First-principles data

## vacant O site near the interface of orthorhombic-phase Hf0.5Zr0.5O2(100) on amorphous SiO2, 4.5 Å into the orthorhombic Hf0.5Zr0.5O2 from interface 2, at a site bonded to 1 Hf + 2 Zr, Fermi level at the VBM of orthorhombic Hf0.5Zr0.5O2, against O2 molecules
DFT-r2SCAN results
remark: one site in one model; not checked against measurements
formation energy (charge +2): 0.76 eV
formation energy (charge +1): 3.49 eV
formation energy (charge 0): 6.76 eV
formation energy (charge -1): 11.00 eV
formation energy (charge -2): 15.31 eV